We ran DFT-HSE06 on Zr₄TaAl in #38 (remark: doubtful: the cell and its end members may not have kept one structure) and found that its enthalpy of mixing ΔH_mix from the Cmmm end members Ta₅Al and Zr₅Al is 54.57 meV/atom.

When Zr₃Ta₂Al in #65 is calculated with r2SCAN+rVV10 (remark: doubtful: the cell and its end members may not have kept one structure), the enthalpy of mixing ΔH_mix from the Cmmm end members Ta₅Al and Zr₅Al is 105.5 meV/atom.